DFT results

Calculations on Nb substituting for C in 4H-silicon carbide [P63mc] (4H phase, Nb displaced from the quasi-cubic C site on relaxation, +2 charge state with 1 unpaired spin, 1×10²⁰ defects per cm³, without phonon-electron scattering) with r2SCAN + T-matrix and Boltzmann transport (remark: this method missed its lab check on dopants that give free carriers; the defect's scattering is probably a little low; leaves out scattering by the defect's spin or reorientation) yield an avg. phonon-defect scattering rate (ΔIFC only, f = 2 THz) of 0.30 ns⁻¹, an avg. phonon-defect scattering rate (ΔIFC only, f = 3 THz) of 1.6 ns⁻¹, an avg. phonon-defect scattering rate (ΔIFC only, f = 4 THz) of 5.5 ns⁻¹, an avg. phonon-defect scattering rate (ΔIFC only, f = 6 THz) of 62 ns⁻¹, an avg. phonon-defect scattering rate (ΔIFC only, f = 8 THz) of 210 ns⁻¹ and an avg. phonon-defect scattering rate (ΔIFC only, f = 12 THz) of 210 ns⁻¹.
With r2SCAN with half a core hole, we obtain for an O atom (neighbours Zn at 1.90 Å (which has 5 O), In at 2.01 Å (4 O), In at 2.03 Å (5 O)) in low-density a-InGaZnO4 model with ρ = 4.75 g·cm⁻³ (pristine, quenched model 2, 1 eV broadening, energies calibrated against the measured ZnO peak) (remark: such values missed their lab check; a learned potential made the glass) an onset energy of the oxygen K-edge NEXAFS spectrum at the 0.25 Mb level of 531.04 eV, an O K-edge XAS centroid (528–548 eV) of 538.58 eV, an oxygen K-edge absorption peak energy (1st of 3 peaks) of 535.1 eV, an absorption peak position E_peak at the O K edge (peak 2 of 3) of 536.9 eV and an O K-edge absorption peak energy (3rd of 3 peaks) of 539.3 eV.
With r2SCAN+rVV10, we obtain for an unsupported 8-cation-layer (010) slab cleaved from ferroelectric o-HfO2 (Pca21) (P ∥ c, 2 H2O(ads) per face, 26 Å² cell) (remark: not checked against measurements) an effective coordination number (ECoN) of cation layer 1, counted from the surface (average of the two surfaces) of 6.8, an effective coordination number (ECoN) of cation layer 2, counted from the surface (average of the two surfaces) of 6.8, an effective coordination number (ECoN) of cation layer 3, counted from the surface (average of the two surfaces) of 6.8 and an effective coordination number (ECoN) of cation layer 4, counted from the surface (average of the two surfaces) of 6.8.
Calculations on a Ga atom (bonded to 3 N, and to O of the surface) of intact adsorbed Ga(NMe2)3 on (101) surface of α-cristobalite SiO2 with a single-silanol density of 4.9 nm⁻² (surface coverage 0.61 nm⁻²) with PBEsol ΔSCF on r2SCAN+rVV10 geometries (remark: its lab check passed, but had no case like this; its calibration, in a metal, may not carry over; at best metastable, as a reacted form is lower) yield a Ga 2p3/2 binding energy (referenced to the vacuum level of the adsorbate-free surface, calibrated to one measured line) of 1123.03 eV.